Calculated properties

Crystal & Functional & Remark & ΔH$_{r}$(T = 298 K) [kJ/mol] \\
\hline
gas-phase protolysis Rh(CH2CHCHCH2)Cp + HBr → Rh(CH$_{2}$CHCHCH$_{2}$)Br + CpH & CCSD(T)//ωB97X-D3(BJ) & the same calculation in ωB97M-V missed its lab check on transition metals' reaction enthalpies & 87.1 \\